Calculated properties

Task: estimate the Ziman's formula (on r2SCAN's electron-phonon coupling, with PBEsol's spin-orbit correction) result for Au<sub>3</sub>Pd<sub>2</sub>Y<sub>3</sub> (No. 189).
Answer: rise of the phonon-limited resistivity with temperature at 300 K in r2SCAN, with any correction for spin-orbit coupling 0.344 % per K

Task: estimate the r2SCANh result for O<sub>6</sub>SbScZn<sub>2</sub> (No. 146).
Answer: static dielectric constant 14.8

Task: estimate the r2SCAN, with independent particles result for Ir<sub>2</sub>OSc<sub>6</sub> (No. 14).
Answer: film's extinction coefficient k at 248 nm 2.36 and film's refractive index n at 248 nm 1.76

Q: What does HSEsol give for chalcopyrite As<sub>2</sub>MgSn (No. 122) (remark: without LO-TO splitting)?
A: The highest zone-center phonon is 294 cm-1.

Task: estimate the r2SCAN with independent particles and HSE06's gap result for tantalum pentoxide (Ta<sub>2</sub>O<sub>5</sub>) (No. 5).
Answer: Abbe number 27.8, spread of the onset of absorption between polarisations 0.09 eV, electronic permittivity by independent particles 5.19, limiting solar efficiency of a film 500 nm thick 0.0 % and absorption coefficient at 589 nm 0.00 per μm
Experimentally, Ta2O5 (phase not stated) has an electronic permittivity of 4.84 (from refractive index squared).

Task: estimate the r²SCAN result for Na3CuO2 (Ibam) (remark: without LO-TO splitting).
Answer: highest zone-center phonon 534 cm-1

Q: What does Boltzmann equation in r2SCAN+rVV10 give for BiGa<sub>2</sub>P (No. 122)?
A: The share of the lattice thermal conductivity that is tunnelling between modes at 300 K by the Boltzmann equation in r2SCAN is 0.62 %, the ratio of the best direction's lattice thermal conductivity to the worst's at 300 K by the Boltzmann equation in r2SCAN is 1.22, the lattice thermal conductivity in its worst direction at 300 K by the Boltzmann equation in r2SCAN is 10.78 W/(m K), the mean width of the phonons, as a share of their frequency, at 300 K by the Boltzmann equation in r2SCAN is 0.45 % and the mean lattice thermal conductivity at 300 K by the Boltzmann equation in r2SCAN is 12.32 W/(m K).

Q: What does r²SCAN give for the (110) surface of B3 beryllium sulfide?
A: The surface energy is 0.71 J/m2.

Task: estimate the r²SCAN result for the (20-21) surface of SrCu3Si2 (P6/mmm).
Answer: work function 3.06 eV

Task: estimate the r²SCAN result for Cu<sub>2</sub>Li<sub>3</sub>Zn<sub>4</sub> (No. 164).
Answer: bulk modulus 73 GPa

Q: What does r²SCAN give for AuZr<sub>2</sub> (No. 12)?
A: The formation energy is -0.45 eV/atom.

Q: What does Meep, on r2SCAN with the gap of HSE06 give for bismuth oxide (Bi<sub>2</sub>O<sub>3</sub>) (No. 56)?
A: The efficiency of a flat lens's zone at 532 nm is 43.1 %.

Q: What does r2SCAN, for the best-conducting or the mean polarisation give for GaNi<sub>6</sub>Ti (No. 123) (remark: above a zero of ε1 at 0.39 eV that is too damped to count)?
A: The energy of the lowest plasmon for the best-conducting or the mean polarisation is 13.43 eV.

Q: What does isotropic Eliashberg theory in r2SCAN give for niobium monoxide (NbO) (No. 221)?
A: The superconducting temperature by isotropic Eliashberg theory in r2SCAN, with any correction for spin-orbit coupling is 2.4 K.

Task: estimate the r2SCANh result for Tb3AuO6 (P-1).
Answer: static dielectric constant 14.7

Q: What does r2SCAN+rVV10 give for Hf<sub>5</sub>Sn<sub>4</sub> (No. 193)?
A: The density is 11.83 g/cm³, the energy above competing phases is -34 meV/atom, the cohesive energy is 5.74 eV/atom and the states at Fermi level is 0.41 per eV per atom.

Task: estimate the r²SCAN result for Mo<sub>2</sub>Sc (No. 227).
Answer: spread of the superconducting gap over the Fermi surface in r2SCAN 54 %, coherence length without defects in r2SCAN 152 nm, London penetration depth without defects in r2SCAN 44 nm, product of λ and the phonons' mean square energy in r2SCAN 202 meV² and logarithmic mean energy of the phonons that couple in r2SCAN 15.5 meV

Task: estimate the r²SCAN result for Ga<sub>12</sub>Ru (No. 229).
Answer: magnetic moment 0.00 μB/atom

Q: What does r2SCAN+rVV10 give for Bi<sub>5</sub>Se<sub>8</sub> (No. 216)?
A: The magnetic moment is 0.00 μB/atom.

Task: estimate the r2SCAN+rVV10 result for the (001) surface of Cs2Pd3S4 (Fmmm).
Answer: ionization potential 3.59 eV

Task: estimate the PBE0 result for thortveitite-type calcium pyroarsenate.
Answer: formation energy -2.17 eV/atom

Task: estimate the r2SCAN+rVV10 result for the (11-1) surface of Br<sub>6</sub>CuS<sub>2</sub> (No. 2).
Answer: surface energy 0.24 J/m2

Q: What does HSE06 with 10% exact exchange give for CoCuN<sub>2</sub>Sr<sub>2</sub> (No. 47) (share: 10)?
A: The band gap by HSE06 with 10% exact exchange is 0.00 eV.

Task: estimate the Ziman's formula (on r2SCAN's electron-phonon coupling, with PBEsol's spin-orbit correction) result for AlPb<sub>3</sub>Zr<sub>5</sub> (No. 193).
Answer: rise of the phonon-limited resistivity with temperature at 300 K in r2SCAN, with any correction for spin-orbit coupling 0.355 % per K

Q: What does r2SCAN+rVV10 give for Rb<sub>2</sub>S<sub>3</sub>Si (No. 12)?
A: The calculated band gap is 3.21 eV.

Q: What does Boltzmann equation in r2SCAN+U give for LuO<sub>3</sub>Ti (No. 62)?
A: The share of the lattice thermal conductivity that is tunnelling between modes at 300 K by the Boltzmann equation in r2SCAN+U is 11.09 % and the mean width of the phonons, as a share of their frequency, in r2SCAN+U at 300 K is 2.5 %.

Task: estimate the r²SCAN result for Fe<sub>3</sub>Rh (No. 225).
Answer: shear modulus 87 GPa and Young's modulus 229 GPa

Q: What does r2SCAN+rVV10 give for the (001) surface of orthorhombic palladium disulfide?
A: The ionization potential is 5.08 eV.

Q: What does r²SCAN give for the (100) surface of O<sub>6</sub>RaSrTi<sub>2</sub> (No. 123)?
A: The surface energy is 1.11 J/m2.

Q: What does r2SCAN+rVV10 give for La<sub>2</sub>PbTe<sub>4</sub> (No. 12)?
A: The bulk modulus is 32 GPa.

Q: What does linear response in r2SCAN give for Mg<sub>2</sub>N<sub>2</sub>Zr (No. 164)?
A: The electron-phonon coupling λ is 0.34.

Task: estimate the r²SCAN result for Pd2InSb (Pmn21) (no spin).
Answer: volume 19.5 Å³/atom